Simulation summary

formula & symmetry & method & DOS within ~0.4 eV of EF [states/eV per atom] \\
\hline
Ca2IrNi4Sb3 & C222 & SCAN+rVV10 & 0.801 \\